First-principles data

The S-C pair (SO–CO) in alpha-quartz silica (P3221) (charge 0, atom: Si with 3 O at 1.60 to 1.62 Å and 1 S at 2.23 Å, 2.2 Å from the defect) was studied in r2SCAN ΔSCF (remark: such values missed their lab check; the frozen core may make Si's shifts 10 to 20% too large; less sure, as charge may have moved towards the hole), where its core-level Si 2p binding-energy shift (relative to the perfect crystal) equals -0.41 eV and its final-state (screening) part of the Si 2p shift (relative to the perfect crystal) equals -0.83 eV.
Ru adatom on free-standing 1L 1H-TaS2 with one top-face S atom exchanged for O (adatom arriving from the upper side, at its relaxed position) was studied in rev-vdW-DF2 (remark: the same calculation in r2SCAN+rVV10 missed its lab check), where its height above the sheet's mid-plane equals 1.71 Å.